First-principles data

When Na₄Y₂ScInS₈ [C2/m, no. 12] is calculated with r2SCAN, the photon energy at which the absorption coefficient reaches 10 μm⁻¹ is 3.037 eV, the spectral reflectance at 589 nm is 19.23 %, the n(589 nm) is 2.560, the k (589 nm) is 0.060, the n(193 nm) is 2.379 and the k (193 nm) is 1.610.
We ran HSE06 on FeRhCo₂ [P4/mmm, no. 123] and found that its density of states within about 0.2 eV of the Fermi energy is 0.284 states/eV per atom, its spin polarization P close to the Fermi level is -51.03 % and its largest on-site spin moment is 3.409 Bohr magnetons.
When ZrSnSi₂O₈ [I-4, no. 82] ((001) plane strained biaxially by +3%) is calculated with PBEsol (remark: doubtful), the harmonic mean of the directional hole effective masses is 2.985 m0.
When ZrTiMoN₃ [I4mm, no. 107] is calculated with WC (remark: doubtful: it includes the strain energy of another functional's geometry), the formation energy is -1.36 eV atom⁻¹.
We ran GLLB-SC on NaLiZnTe₂ [P3m1, no. 156] (+3% equibiaxial strain in (0001), other strain components zero) and found that its harmonic mean of the directional hole effective masses is 0.436 m0.
When Sc₃S₂ [R-3m, no. 166] is calculated with SCAN (remark: doubtful: it includes the strain energy of another functional's geometry), the formation energy is -1.70 eV atom⁻¹.
When SrTaNO₂ [Ima2, no. 46] ((001) plane strained biaxially by -3%) is calculated with HSE06, the calculated minimum vertical band gap is 1.837 eV, the total energy per atom referenced to zero strain is 34.28 meV/atom and the mean in-plane stress (negative in compression) is -13.47 GPa. Experimentally, unstrained SrTaNO2 (I4/mcm) has an optical gap of 2.1 eV (powder, diffuse reflectance onset).
When KAg3HfTe4 [P-43m] is calculated with M06-SX, the V/N is 35.5 A^3/atom.
When CaGeTe2O8 [R-3m] is calculated with MACE-MPA-0 (machine-learned potential), the V/N is 15.1 A^3/atom.
When Na2Se5 [C2/m] (+2.25% shear strain between [001] and [010]) is calculated with LDA+SOC, the calculated minimum vertical band gap is 0.677 eV.
When CIP [Pmmn, no. 59] is calculated with PET-OMat-S+D3(BJ) (machine-learned potential) (remark: without LO-TO splitting), the highest phonon wavenumber at q = 0 (without LO–TO splitting) is 1407 cm-1.
We ran SevenNet-l3i5 (machine-learned potential) on Na₂Hg₂GeSn [P-6m2, no. 187] (remark: doubtful: it relaxed to a cell whose proportions differ from the given one's by over 8%) and found that its lowest zone-centre optic mode frequency (negative when imaginary) is -27.64 cm-1.
We ran SevenNet-0 (machine-learned potential) on CoNiAlSi2 [P21/m] and found that its V/N is 12.7 A^3/atom.
We ran r2SCAN on TiRu₂Ni [P4/mmm, no. 123] and found that its bulk modulus B is 250 GPa.
When USSe [Pnma] (+0.5% uniaxial strain along [100]) is calculated with MVS (remark: doubtful: the run may have ended in a false, metastable or unconverged electronic or spin state), the density of states within about 0.4 eV of the Fermi energy is 0.250 states/eV per atom, the spin polarization P close to the Fermi level is 81.76 % and the largest on-site spin moment is 2.099 Bohr magnetons.
We ran PBEsol on Fr₂AsOF₅ [I4mm, no. 107] (remark: doubtful: the cell isn't fully relaxed) and found that its bulk modulus B is 18 GPa.